Calculated properties

According to r2SCAN, WCrO6 (P4/mmm, No. 123) has a formation energy of -1.68 eV/atom. According to PET-OMat-S (machine-learned potential), ScTaB2 (Pmn21, No. 31) (+0.75% biaxial strain in the (010) plane) has a volume per atom of 12.3 Å³ per atom.